DFT (LDA) predicts that chlorine incorporated on the oxygen sublattice in hexagonal OZr3 [P6322] (1 in 6) has a density of states within about 0.4 eV of the Fermi level of 0.730 states/eV per atom.

DFT-HSE06 gives Pt substituting for Hf in rock-salt HfC [Fm-3m] (1 in 16) a density of states within about 0.4 eV of the Fermi level of 0.088 states/eV per atom.